Calculated properties

Crystal; Symmetry; Case; Theory; Remark; Result
elementary step COH* + * → CO* + H* on Co(0001); -; -; optB88-vdW//rev-vdW-DF2; not checked against measurements; reaction energy with each species adsorbed separately -0.90 eV
Ta in place of one Ti atom 4.2 Å below the Al-terminated γ-TiAl(110) surface; -; indices of the four-atom cell; BEEF-vdW on rescaled rev-vdW-DF2 geometries; the same calculation in rev-vdW-DF2 missed its lab check on pure metals; Ta-for-Ti substitution energy vs. solid tantalum and titanium 0.31 eV
the reaction MoF* + H* → Mo* + HF* on Mo/N-terminated β-Mo2N(001); -; -; harmonic transition-state theory on RPBE//rev-vdW-DF2; "the saddle is only one stage's, and another may be higher; DFT didn't follow the whole path"; "log10(k_f/s⁻¹) at 200 °C, per site at unit coverages -11.4; log10(k_f/s⁻¹) at 300 °C, per site at unit coverages -7.0; log10(k_f/s⁻¹) at 400 °C, per site at unit coverages -4.0; log10 of the reverse rate coefficient in s⁻¹ per surface site at 300 °C, for unit coverages of the reacting species 12.4"
amorphous In2O3 with one O atom replaced by N; -; at an O site originally bonded to In at 2.15 Å, In at 2.17 Å, In at 2.20 Å, In at 2.33 Å; DD-PBE0; "a learned potential made the glass; not checked against measurements, and a related check on crystals missed; one site in one model"; "ΔE for filling V_O with ½N2 (q = 0 → -1, E_F = E_CBM, negative if favorable) 0.64 eV; ΔE for filling V_O with ½N2 (q = +2 → -1, E_F = E_CBM, negative if favorable) 0.58 eV"
(Mg, Ta)-codoped w-AlN with Mg on 16.7% and Ta on 8.33% of cation sites; -; (0001) film at -1% biaxial strain, one quasi-random Al36Mg8Ta4N48 cell; r²SCAN+rVV10; not checked against measurements; longitudinal sound velocity v_33^D 9.14 km s⁻¹
initially bare NiAl(110), after adsorbing 8.7 H per nm²; -; 0.92 nm² cell; r²SCAN+rVV10; from a provisional projection; "back-bond strength as mean ICOHP before modification, Al–Ni bonds that stay intact at surface Al bonding to 1 added H -1.42 eV; avg. ICOHP (Al–Ni back bonds, intact), after modification, surface Al bound to 1 added H -1.29 eV"
electron-impact ion-pair formation of Cd⁺ and H⁻ from gas-phase CdH; -; -; PBE0-D3(BJ)//ωB97X-D3(BJ); not checked against measurements; E_th (thermochemical, 0 K) 8.95 eV
strontium tin phosphide (SrSnP); P4/nmm; r2SCAN structure; LAK + Boltzmann transport with a constant relaxation time; "the same calculation in r2SCAN missed its lab check on Hall coefficients for a constant mean free path; without dispersion, so weakly bound layers or chains may lie too far apart; so anisotropic that a polycrystal's value can lie far from the mean"; "ordinary Hall coefficient for B ∥ a and ω_cτ ≪ 1 at 295 K (R_H < 0 for electrons) -5.37 ×10⁻¹⁰ m³/C; low-field ordinary Hall coefficient R_H at 295 K for B ∥ c -2.64 ×10⁻¹⁰ m³/C; direction-averaged initial slope dρ_H/dB of the ordinary Hall resistivity at 295 K (negative if electron-like) -4.46 ×10⁻¹⁰ m³/C"
c-boron arsenide; -; interstitial H (H_i), neutral, 1 unpaired electron, 1e20 defects/cm³; r²SCAN + T-matrix and Boltzmann transport; "this method missed its lab check; leaves out scattering by the defect's spin or reorientation; rough, as an atom is too loosely held to be harmonic"; "loss of lattice thermal conductivity (LTC) at room temperature 87 %; defect-induced thermal resistivity at room temperature 4.4 m K/kW"
reaction Se(NH2)2(g) → Se(NH2)(g) + NH2(g); -; -; ωB97M-V//ωB97X-D3(BJ); not checked against measurements; bond dissociation energy at 0 K 2.29 eV
a free-standing (011) film of 8 cation layers cut from polar orthorhombic (Pca21) ZrO2; -; polar axis c, with 3 × (O replaced by NH) on each face per 38 Å² cell; HSE06 on r²SCAN+rVV10 geometries; "not checked against measurements; it may have no barrier to the lower form; sensitive to the arrangement of H; only metastable; the k-mesh can miss a band edge"; "ionisation energy of the positively polarised face 4.62 eV; ionization energy of the negative polar surface 5.73 eV; E_vac − E_CBM at the positive polar face 0.84 eV; E_vac − E_CBM at the negative polar face 1.95 eV; computed energy band gap (counting any surface states) 3.78 eV"
vacancy-compensated Gd-doped HfO2 (monoclinic, P21/c) with 6.25% Gd on cation sites and 1.56% vacancies on O sites; -; clamped to the polar phase's (001) plane at -1% biaxial strain, in its own lowest orientation, one quasi-random Hf30Gd2O63 cell; r2SCAN meta-GGA; not checked against measurements; "smallest pseudocubic lattice constant 4.999 Å; intermediate edge length of the pseudocubic cell 5.214 Å; long-axis lattice parameter of the pseudocubic cell 5.354 Å"
cubic rocksalt (B1) AlN with 8.33% chromium substitution on the cation sublattice; -; stress-free, one quasi-random Al44Cr4N48 cell; HSE06 on r²SCAN+rVV10 geometries; "this method missed its lab check; an electronic state is unsure"; computed energy band gap (counting any defect levels) 3.91 eV
Al solute atom in the Σ7 (321)/[-111] symmetric tilt GB in face-centred cubic Rh; -; substituting on the most compressed Rh site, one solute atom per 0.81 nm²; r2SCAN meta-GGA; this method missed its lab check; impurity segregation energy with respect to the substitutional position in bulk Rh (negative = attractive) 0.03 eV
BCl3 adsorbed on Si(111) with monolayer CH3 termination of the top Si atoms; -; coverage 0.87 per nm², intact; r²SCAN+rVV10; not checked against measurements; adsorption energy, defined as E(adsorbate/surface) − E(surface) − E(free adsorbate) -0.30 eV
layered hexagonal (held flat) Al0.67Sc0.33N with Mg on 8.33% of the cation sites and Ti on 8.33% of the cation sites; -; stress-free, one quasi-random Al24Sc16Ti4Mg4N48 cell; DFT-LDA; not checked against measurements; "lattice constant a 3.441 Å; cell parameter c 4.256 Å"
the gas-phase silylation Pt(MeCp)(CH3)3 + Si2H6 → Pt(MeCp)(SiH3)(CH3)2 + SiH3CH3; -; -; ωB97X-D3(BJ); -; "R_Pt–C (reacting bond in reactant 1) 2.05 Å; Mayer bond index for the Pt-C bond that reacts in the first reactant 0.95; Hirshfeld atomic charge on platinum in reactant 1 0.49 e; d(Si–Si) of the reacting bond in the second reactant 2.33 Å; bond order (Mayer) of the second reactant's Si-Si bond involved in the reaction 0.95; Hirshfeld charge q(Si) at the reaction centre of the second reactant 0.2 e"
the transition state for diffusion of H into the Cu(100) surface; -; 1.7 H atoms/nm², between its most stable site on the surface and that up to 2.15 Å deep; rev-vdW-DF2; -; "H height above the topmost atoms of the clean surface -1.15 Å; H–Cu nearest-neighbour distance 1.64 Å; q_Bader(H) -0.19 e"
a Si dangling bond (backed by three Si) near the interface of SiO2 on Si(001) (model 3); -; 0.8 Å into the Si from interface 2, total charge +1, reaction: Si-H + H on an anion → bare Si + H2; HISS; "one path at one site in one model; the H2 is bound to the site; the reactants have a lower arrangement; the same calculation in HSE06 missed its lab check"; E(initial) w.r.t. isolated neutral DB + gas-phase H2 + hole at E_VBM(Si) -0.11 eV
gaseous Mo(CO)4(SMe2); -; name: tetracarbonyl(dimethyl sulfide)molybdenum; ωB97X-D3(BJ); -; "shortest centre–ligand Mo–C bond distance 1.919 Å; max. central atom-ligand distance d(Mo-C) 2.042 Å; Mo–S interatomic distance 2.494 Å; smallest angle subtended at molybdenum by two bonded carbon atoms 87 degrees; maximum C-Mo-C angle 174 degrees; narrowest C–Mo–S angle 92 degrees"
O vacancy with Mg in place of Hf beside it near the interface of amorphous HfO2 on amorphous In2O3; -; 0.0 Å into the amorphous HfO2 from interface 1; HISS; "one site in one model; the same calculation in HSE06 missed its lab check"; (+2/0) charge transition level above the VBM of amorphous In2O3 1.91 eV
gaseous AlMe3(SMe2); -; name: (dimethyl sulfide)trimethylaluminium; ωB97M-V//ωB97X-D3(BJ); -; "C 2p contribution to the hole orbital after ionisation without geometry relaxation 77 %; Al 3p contribution to the hole orbital after ionisation without geometry relaxation 9 %; H 1s contribution to the hole orbital after ionisation without geometry relaxation 6 %; C 2s contribution to the hole orbital after ionisation without geometry relaxation 6 %; √⟨r²⟩ of the orbital emptied upon vertical ionization 2.0 Å"
4H-silicon carbide; -; pair made of a vacant Si site and a P dopant on a C site (Va_Si–P_C), on the hexagonal site of Si and the quasi-cubic site of C, net spin 1 μB at charge 0 and 0 μB at charge -1; DD-r²SCAN; "the same atoms are lower as another defect; the spin is unsure; it has rearranged away from the named sites; one vibration describes it poorly; such values missed their lab check"; "Huang–Rhys factor in charge state 0, starting from the geometry of charge state -1 44; accepting-mode phonon energy ħΩ for charge state 0, along the 0/-1 configuration coordinate 41 meV; accepting-mode phonon energy ħΩ for charge state -1, along the 0/-1 configuration coordinate 38 meV"
gas-phase dissociative electron attachment e⁻ + WO2H(OiPr) → WO2(OiPr)⁻ + H; -; -; ωB97M-V//ωB97X-D3(BJ); not checked against measurements; E_th (thermochemical, 0 K) 1.36 eV